Computed values

We ran r2SCAN+rVV10 on a full inhibitor layer of 2,2,6,6-tetramethyl-3,5-heptanedione (enol) (bound by Hthd → C11H19O2* + ½ H2) on clean TiN(100) surface (supercell area 1.78 nm², surface density 1.7 molecules per nm²) and found that its diameter of the widest opening once the most weakly held molecule is removed is 4.3 Å, its fraction of the surface covered by the molecules' van der Waals spheres is 0.86, its diameter of the widest opening is 2.7 Å and its mean height of the molecules' top atoms above the surface is 5.9 Å.
We ran r2SCAN+rVV10 on a full inhibitor layer of (dimethylamino)trimethylsilane (bound by SiMe3(NMe2) → SiC5H14N* + ½ H2) on bare Ru(10-10) surface (supercell area 0.92 nm², surface density 2.2 molecules per nm²) and found that its diameter of the widest opening once the most weakly held molecule is removed is 4.4 Å, its fraction of the surface covered by the molecules' van der Waals spheres is 0.79, its diameter of the widest opening is 3.9 Å and its mean height of the molecules' top atoms above the surface is 5.8 Å.